Computed values

- Hf2Se5 [P2_1/m, #11]: r2SCAN+rVV10 theoretical smallest valence-to-conduction band separation at the same k-point 0.88 eV
- GdNbSiN4 [Fddd, #70]: r²SCAN theoretical band-gap energy 1.45 eV
- LaF [I4/mmm, #139]: r²SCAN average volume per atom 21.0 A^3/atom
- (110) FrPtTlSb2 surface [Cmcm, #63]: r²SCAN γ_surf 0.09 J/m2
- alpha-Mn2GeO4: r2SCAN+U theoretical band-gap energy 1.88 eV
- Cr2Se2S [P2_1/m, #11]: r2SCAN+rVV10 bulk elastic modulus 61 GPa
- Y5RuRh4H30 [C2/m]: r²SCAN (remark: the magnetic order is undecided) site magnetic moment (max.) 0.47 Bohr magnetons, magnetization 0.03 T, absolute DOS spin polarization at E_F 61 %, E(lowest non-FM order) − E(FM) 0.0 meV per magnetic atom
- HgP2 [P6_3/mmc, #194]: r2SCAN+rVV10 average volume per atom 22.5 A^3/atom
- MgSiO3 [P2_1, #4]: HSE06 theoretical smallest valence-to-conduction band separation at the same k-point 6.32 eV [measured: MgSiO3 (enstatite, Pbca): band gap = 8.8 eV (300 K, normal-incidence specular reflectance)]
- NaZnAs [P4/nmm, #129], type: half-Heusler: derived from the RPA on a second structure type (on r2SCAN's orbitals) abs(E_RPA − E_RPA(half-Heusler)) 150 meV atom⁻¹
- NaSrNi2Ti8N12 [C2/m]: r²SCAN (remark: the magnetic order is undecided) site magnetic moment (max.) 0.75 Bohr magnetons, magnetization 0.06 T, absolute DOS spin polarization at E_F 48 %, E(lowest non-FM order) − E(FM) 0.0 meV per magnetic atom
- GeIrF8 [C2/c, #15]: r2SCAN+rVV10 average volume per atom 11.9 A^3/atom
- (201) Nb2Mn surface [P4_2/mnm, #136]: r²SCAN work function 3.85 eV
- Nb2Cu2B [P4/mbm]: r²SCAN mass per unit volume 8.25 g/cm3, decomposition energy ΔE_d (compound minus competing phases) 225 meV atom⁻¹, atomization energy per atom 5.51 eV/atom, N(E_F) 0.76 per eV per atom
- (100) Sc3Pt4In surface [Pmma, #51]: r²SCAN γ_surf 1.19 J/m2
- Ga2O3 [Cmc2_1, #36]: HSE06 theoretical band-gap energy 4.40 eV [measured: Ga2O3 (C2/m): band gap = 4.9 eV (direct)]